Calculated properties

When CoOs2P6 [P-1] is calculated with HSE, the calculated bandgap energy is 1.1 eV.

We ran HSE on Y2IrO6 [P21/c] and found that its calculated bandgap energy is 1.8 eV.

When ZnBe2Se3 [P3m1] is calculated with DD-RSH-CAM with spin-orbit coupling, the calculated bandgap energy is 3.5 eV.

When Hg3O2 [R32] is calculated with HSE, the calculated bandgap energy is 2.1 eV.

We ran r²SCAN on CuAl4As2 [R-3m] and found that its calculated bandgap energy is 0.0 eV.

We ran r2SCAN+rVV10 on As2Se2S [R-3m] and found that its calculated bandgap energy is 0.6 eV. Experiment gives As2Se2S (amorphous) an optical gap of 1.62 eV (298 K, glass; edge at 15% transmission, 0.178 cm thick (absorption about 8 cm-1), optical transmission).

When Mg7Si2Bi2 [R-3m] is calculated with HSE, the calculated bandgap energy is 0.6 eV.

We ran G0W0 with spin-orbit coupling on HfTiO4 [C2/c] and found that its calculated bandgap energy is 5.1 eV. Experimentally, HfTiO4 (orthorhombic, Pbcn) has an optical gap of 3.42 eV (nanostructure, nanocrystalline sputtered film, allowed indirect transition, optical transmission).